{"formula": "Sr2NiO4", "sg": "Pbam", "case": "(1 1 1) facet, without spin polarization", "xc": "r²SCAN", "ionization potential (IP) [eV]": 3.11}